Simulation summary

formula & case & method & remark & net s spin on the atom (in its PAW sphere) [electrons] & net p spin on the atom (in its PAW sphere) [electrons] & net d spin on the atom (in its PAW sphere) [electrons] \\
\hline
a-InGaZnO4 at a low density of 5.24 g/cm³ & In atom (neighbours O at 2.13, 2.13, 2.14, 2.15, 2.34 and 2.35 Å; nearest metal Zn at 2.97 Å; 4.88 Å from the defect) at an O vacancy (charge +1; the missing O was bonded to 2 Ga and 1 Zn; nearest metals Ga at 1.8 Å, Zn at 2.1 Å, Ga at 2.5 Å, In at 3.4 Å and In at 3.7 Å) & HSE06 on r2SCAN geometries & a learned potential made the glass; this form is never the stable one in HSE06 & 0.002 & 0.001 & 0.000 \\